Computed values

When Rb₂GdCl₅ (Pnma, #62) is calculated with r2SCAN+rVV10, the net magnetization is 0.88 μB/atom.
We ran HSE06 on C₈H₁₆Ba₂O₁₄ (P1̄, #2) and found that its calculated electronic band gap is 6.33 eV.
We ran r2SCAN on BaB5O7F3 (Cmc21) and found that its mean atoms-in-molecules (AIM) basin volume for Ba is 23.1 Å3, its mean atoms-in-molecules (AIM) basin volume for B is 1.3 Å3, its mean atoms-in-molecules (AIM) basin volume for O is 15.4 Å3 and its mean atoms-in-molecules (AIM) basin volume for F is 16.2 Å3.
We ran r2SCAN+rVV10 on BaPb2As2 (R-3m) and found that its 450 nm reflectance is 51 %, its 550 nm reflectance is 45 %, its 633 nm reflectance is 43 % and its 650 nm reflectance is 43 %.